Calculated properties

At the transition-state theory on optB88-vdW//r2SCAN+rVV10 level, tricarbonyl(trimethylenemethane)ruthenium adsorbed on a full inhibitor layer of (dimethylamino)trimethylsilane (bound by SiMe3(NMe2) + H* → SiC3H9* + C2H7N; 2.5 per nm²), less one molecule per cell, on amorphous HfO2 with 6.7×10¹⁴ OH/cm² (10 Pa gas pressure, 1.19 nm² cell) (remark: not checked against measurements; one patch of a glass that a learned potential made; with estimated vibrations) shows a log10 of the equilibrium fractional coverage by the intact molecule, ignoring reactions (250 °C) of -5.2.
At the transition-state theory on optB88-vdW//r2SCAN+rVV10 level, Mo(C6H6)2 adsorbed on a full inhibitor layer of bis(dimethylamino)dimethylsilane (bound by SiMe2(NMe2)2 → SiC4H12N* + C2H6N*; 1.3 per nm²) on clean tungsten (110) surface (10 Pa gas pressure, 1.48 nm² cell) (remark: not checked against measurements; a structure isn't fully relaxed; with estimated vibrations) shows a log10 of the equilibrium fractional coverage by the intact molecule, ignoring reactions (250 °C) of -6.4.
At the transition-state theory on ωB97M-V//r2SCAN+rVV10 level, tris(dimethylamino)(methyl)silane adsorbed on amorphous SiO2 with 4.1×10¹⁴ OH/cm² (10 Pa gas pressure, 1.45 nm² cell) (remark: not checked against measurements; one patch of a glass that a learned potential made; the slab has a lower form) shows a log10 of the equilibrium fractional coverage by the intact molecule, ignoring reactions (250 °C) of -5.4.
According to transition-state theory on HSE06-D3(BJ)//r2SCAN+rVV10, 3-hexyne adsorbed on w-CoO(0001) with a bridging OH density of 5.7 × 10¹⁴ cm⁻² (Co native oxide model) (10 Pa gas pressure, 1.40 nm² cell) (remark: not checked against measurements) has a log10 of the equilibrium fractional coverage by the intact molecule, ignoring reactions (250 °C) of -6.5.
At the transition-state theory on HSE06-D3(BJ)//r2SCAN+rVV10 level, HfI4 adsorbed on a full inhibitor layer of acetylacetone (enol) (bound by Hacac + NH2* → C5H7O2* + NH3; 3.4 per nm²), less one molecule per cell, on a-Si3N4 slab terminated by NH2 (4.3 nm⁻²) and NH (4.3 nm⁻²) (10 Pa gas pressure, 1.16 nm² cell) (remark: not checked against measurements; one patch of a glass that a learned potential made; the slab has a lower form; with estimated vibrations) shows a log10 of the equilibrium fractional coverage by the intact molecule, ignoring reactions (250 °C) of 0.0.
At the transition-state theory on optB88-vdW//r2SCAN+rVV10 level, tricarbonyl(trimethylenemethane)ruthenium adsorbed on a full inhibitor layer of trimethoxy(propyl)silane (bound by Si(nPr)(OMe)3 → SiC5H13O2* + CH2O* + ½ H2; 2.0 per nm²) on clean molybdenum (110) surface (10 Pa gas pressure, 1.54 nm² cell) (remark: not checked against measurements; with estimated vibrations) shows a log10 of the equilibrium fractional coverage by the intact molecule, ignoring reactions (250 °C) of -6.4.
At the transition-state theory on optB88-vdW//r2SCAN+rVV10 level, tetrakis(ethylmethylamido)hafnium adsorbed on a full inhibitor layer of 3-hexyne (bound by hexyne → C6H9* + ½ H2; 3.2 per nm²), less one molecule per cell, on clean ruthenium (0001) surface (10 Pa gas pressure, 1.57 nm² cell) (remark: not checked against measurements; with estimated vibrations) shows a log10 of the equilibrium fractional coverage by the intact molecule, ignoring reactions (250 °C) of -8.5.
According to transition-state theory on optB88-vdW//r2SCAN+rVV10, RuO4 adsorbed on a full inhibitor layer of butanethiol (bound by BuSH → C4H9S* + ½ H2; 5.6 per nm²), less one molecule per cell, on bare TiN(100) surface (10 Pa gas pressure, 1.78 nm² cell) (remark: not checked against measurements; its electronic state is in doubt; the adsorbed precursor is ionized, so this holds only at about one per cell; the reference layer relaxed to a lower form; with estimated vibrations) has a log10 of the equilibrium fractional coverage by the intact molecule, ignoring reactions (250 °C) of -3.8.
At the transition-state theory on rev-vdW-DF2//r2SCAN+rVV10 level, tricarbonyl(trimethylenemethane)ruthenium adsorbed on a full inhibitor layer of ethanol (bound by EtOH + OH* → C2H5O* + H2O; 5.4 per nm²) on amorphous Al2O3 with 7.2×10¹⁴ OH/cm² (10 Pa gas pressure, 1.11 nm² cell) (remark: not checked against measurements; one patch of a glass that a learned potential made; the slab has a lower form; with estimated vibrations) shows a log10 of the equilibrium fractional coverage by the intact molecule, ignoring reactions (250 °C) of -9.9.
According to transition-state theory on optB88-vdW//r2SCAN+rVV10, (cyclopentadienyl)tris(dimethylamido)hafnium adsorbed on a full inhibitor layer of pyridine (bound by pyridine → C5H4N* + ½ H2; 4.7 per nm²), less one molecule per cell, on clean copper (111) surface (10 Pa gas pressure, 1.48 nm² cell) (remark: not checked against measurements; with estimated vibrations) has a log10 of the equilibrium fractional coverage by the intact molecule, ignoring reactions (250 °C) of -5.4.
According to transition-state theory on rev-vdW-DF2//r2SCAN+rVV10, tricarbonyl(trimethylenemethane)ruthenium adsorbed on a full inhibitor layer of acetic acid (bound by AcOH + OH* → C2H3O2* + H2O; 3.9 per nm²) on amorphous Ta2O5 with 4.7×10¹⁴ OH/cm² (10 Pa gas pressure, 1.27 nm² cell) (remark: not checked against measurements; one patch of a glass that a learned potential made; the slab has a lower form; with estimated vibrations) has a log10 of the equilibrium fractional coverage by the intact molecule, ignoring reactions (250 °C) of -8.2.
According to transition-state theory on optB88-vdW//r2SCAN+rVV10, bis(ethylcyclopentadienyl)ruthenium adsorbed on a full inhibitor layer of acetylacetone (enol) (bound by Hacac + OH* → C5H7O2* + H2O; 2.8 per nm²), less one molecule per cell, on Cu2O(100) slab with 5.6 bridge-bonded OH per nm² (native Cu oxide model) (10 Pa gas pressure, 1.43 nm² cell) (remark: not checked against measurements; with estimated vibrations) has a log10 of the equilibrium fractional coverage by the intact molecule, ignoring reactions (250 °C) of -4.5.
At the transition-state theory on rev-vdW-DF2//r2SCAN+rVV10 level, tetrakis(dimethylamido)hafnium adsorbed on a full inhibitor layer of ethanol (bound by EtOH + OH* → C2H5O* + H2O; 4.5 per nm²) on hydroxylated monoclinic ZrO2(-111), with 4.5 bridging OH per nm² (1.33 nm² cell, gas at 10 Pa) (remark: not checked against measurements; with estimated vibrations) shows a log10 of the equilibrium fractional coverage by the intact molecule, ignoring reactions (250 °C) of -10.8.
According to transition-state theory on optB88-vdW//r2SCAN+rVV10, (ethylcyclopentadienyl)(pyrrolyl)ruthenium adsorbed on amorphous TiO2 with 4.1×10¹⁴ OH/cm² (10 Pa gas pressure, 1.46 nm² cell) (remark: not checked against measurements; one patch of a glass that a learned potential made) has a log10 of the equilibrium fractional coverage by the intact molecule, ignoring reactions (250 °C) of 0.0.